DFT results

## LiAlTe2O8 [C2/m]
GGA-PBEsol results
remark: without LO-TO splitting
highest Γ-point phonon frequency: 844 cm-1